Calculated properties

crystal & case & theory & Ge-P bond length of the newly formed bond in the product [Å] & H-Ge bond length of the newly formed bond in the product [Å] \\
\hline
clean Ge(001)-2×1 & reaction GeH4(g) → GeH3* + H* (dissociative adsorption; GeH3 goes to the P atom and H to the Ge atom) at the two atoms of one dimer (bare Ge and bare P), 2.56 nm² cell & r2SCAN+rVV10 & 2.31 & 1.55 \\